Computed values

With ωB97X-D3(BJ), we obtain for gaseous SiOCl(OH)⁺ (doublet, cation of: chloro(hydroxo)oxosilicon) a Hirshfeld spin population on the Cl atom of 0.03 and a Hirshfeld spin population on the hydroxo ligand of 0.02. With ωB97X-D3(BJ), we obtain for gaseous CClBrI2⁻ (doublet, anion of: bromochlorodiiodomethane) a Hirshfeld spin population on the Cl atom of 0.06, a Hirshfeld spin population on the Br atom of 0.06, a lowest Hirshfeld spin population on one I atom of 0.08 and a highest Hirshfeld spin population on one I atom of 0.43.